Computed values

gallium iridium oxide (Ga2IrO5) [C2/c, monoclinic] was studied in r2SCAN (remark: the magnetic order is undecided), where its site magnetic moment (max.) equals 0.10 Bohr magnetons, its μ_0M equals 0.03 T, its abs((N_↑ − N_↓)/(N_↑ + N_↓)) at E_F equals 1 % and its min(E_non-FM) − E_FM equals 1 meV per magnetic atom.

iron hafnium selenide (Fe2HfSe4) [C2/m, monoclinic] was studied in r2SCAN+rVV10, where its site magnetic moment (max.) equals 3.14 Bohr magnetons, its μ_0M equals 0.00 T, its abs((N_↑ − N_↓)/(N_↑ + N_↓)) at E_F equals 0.00 % and its min(E_non-FM) − E_FM equals -137 meV per magnetic atom.

scandium palladium hydride (Sc5PdH4) [P4/mmm, tetragonal] was studied in r2SCAN (remark: the magnetic order is undecided), where its site magnetic moment (max.) equals 0.28 Bohr magnetons, its μ_0M equals 0.16 T, its abs((N_↑ − N_↓)/(N_↑ + N_↓)) at E_F equals 42 % and its min(E_non-FM) − E_FM equals 2 meV per magnetic atom.

Within HSE06, lanthanum technetium oxide (La2Tc3O9) [I23, cubic] is found to have a site magnetic moment (max.) of 1.29 Bohr magnetons, a μ_0M of 0.00 T and a min(E_non-FM) − E_FM of -208 meV per magnetic atom.

Within r2SCAN, GeS4V2 [P21/m, monoclinic] is found to have a site magnetic moment (max.) of 2.26 Bohr magnetons, a μ_0M of 0.00 T and a min(E_non-FM) − E_FM of -102.5 meV per magnetic atom.

ZrW [R-3m] was studied in r2SCAN (remark: the magnetic order is undecided), where its site magnetic moment (max.) equals 0.34 Bohr magnetons, its μ_0M equals 0.03 T, its abs((N_↑ − N_↓)/(N_↑ + N_↓)) at E_F equals 4 % and its min(E_non-FM) − E_FM equals 0.0 meV per magnetic atom.

cobalt indium nitride (Co6InN3) [Cm, monoclinic] was studied in r2SCAN (remark: the magnetic order is undecided), where its site magnetic moment (max.) equals 1.55 Bohr magnetons, its μ_0M equals 0.03 T and its abs((N_↑ − N_↓)/(N_↑ + N_↓)) at E_F equals 39 %.

lanthanum zirconium oxide (LaZrO2) [P2/c, monoclinic] was studied in r2SCAN, where its site magnetic moment (max.) equals 0.04 Bohr magnetons, its μ_0M equals 0.01 T and its abs((N_↑ − N_↓)/(N_↑ + N_↓)) at E_F equals 8 %.

Fe2Pd4SeS3 [Cm] was studied in r2SCAN, where its site magnetic moment (max.) equals 2.49 Bohr magnetons, its μ_0M equals 0.00 T, its abs((N_↑ − N_↓)/(N_↑ + N_↓)) at E_F equals 0.00 % and its min(E_non-FM) − E_FM equals -148.5 meV per magnetic atom.

Within r2SCAN, IrO4Si [P1, triclinic] is found to have a site magnetic moment (max.) of 0.25 Bohr magnetons, a μ_0M of 0.00 T, an abs((N_↑ − N_↓)/(N_↑ + N_↓)) at E_F of 0.00 % and a min(E_non-FM) − E_FM of -8 meV per magnetic atom.

Within r2SCAN, Mn4AlSnGe [C2/m] (remark: the magnetic order is undecided) is found to have a site magnetic moment (max.) of 4.01 Bohr magnetons, a μ_0M of 0.00 T, an abs((N_↑ − N_↓)/(N_↑ + N_↓)) at E_F of 0.00 % and a min(E_non-FM) − E_FM of -47 meV per magnetic atom.

Within r2SCAN, AgLi2O4Si [P42/m, tetragonal] is found to have a site magnetic moment (max.) of 0.43 Bohr magnetons, a μ_0M of 0.00 T and a min(E_non-FM) − E_FM of -4 meV per magnetic atom.